DFT results

compound	symmetry	case	functional	remark	engineering shear strain γ_m corresponding to the stress maximum [%]
Ge3N4	P63/m	β-Si3N4-type structure, in shear on (0001) along [-12-10], other stresses relaxed	DFT (PBEsol)	not checked against measurements	22.8
ZrO2	P21/c	baddeleyite structure, axes a < b < c, β = 99°, in shear on (110) along [00-1], other stresses relaxed	r2SCAN meta-GGA	not checked against measurements	11
NiSi2	Fm-3m	fluorite structure, (111)[11-2] shear, other stress components relaxed	DFT (PBEsol)	not checked against measurements	25.6
WC	P-6m2	WC-type structure, in shear on (11-22) along [11-2-3], other stresses relaxed	r2SCAN meta-GGA	not checked against measurements	28
BAs	F-43m	under (111)[1-10] shear, all other stress components relaxed	RPBE	not checked against measurements	28
Cu	Fm-3m	under (111)[1-10] shear, all other stress components relaxed	DFT (PBEsol)	not checked against measurements	12.2
HfN	Fm-3m	under (110)[1-10] shear, all other stress components relaxed	DFT (PBEsol)	not checked against measurements; in r2SCAN an instability sets in before the peak	16.3
W5Si3	I4/mcm	W5Si3-type structure, in shear on (110) along [001], other stresses relaxed	r2SCAN meta-GGA	not checked against measurements	25.5
Ru	P63/mmc	under (10-11)[-12-10] shear, all other stress components relaxed	RPBE	not checked against measurements; in r2SCAN an instability sets in before the peak	18.8
Co	P63/mmc	under (0001)[2-1-10] shear, all other stress components relaxed	DFT (PBEsol)	not checked against measurements; in PBEsol an instability sets in before the peak	14.9
MgAl2O4	Fd-3m	spinel structure, in shear on (111) along [1-10], other stresses relaxed	DFT (PBEsol)	not checked against measurements; in r2SCAN an instability sets in before the peak	42
ZrN	Fm-3m	under (111)[1-10] shear, all other stress components relaxed	RPBE	not checked against measurements	24.5
NbAl3	I4/mmm	D022 structure, in shear on (110) along [1-11], other stresses relaxed	DFT (PBEsol)	not checked against measurements	21
BeTe	F-43m	in shear on (111) along [11-2], other stresses relaxed	r2SCAN meta-GGA	not checked against measurements; another distortion may set in much earlier; the crystal gives way abruptly	45.5
Os	P63/mmc	under (0001)[1-100] shear, all other stress components relaxed	DFT (PBEsol)	not checked against measurements	12.2
TiAl	P4/mmm	L1₀ lattice, sheared in the [110] direction on the (001) plane, remaining stresses relaxed	DFT (PBEsol)	not checked against measurements; in r2SCAN an instability sets in before the peak	24.5
Pd2Al3	P-3m1	D5₁₃ structure, (0001)[-12-10] shear, all other stress components relaxed	r2SCAN meta-GGA	not checked against measurements; the indices depend on the axes' setting, which may be turned 180° about c from the usual one	17.5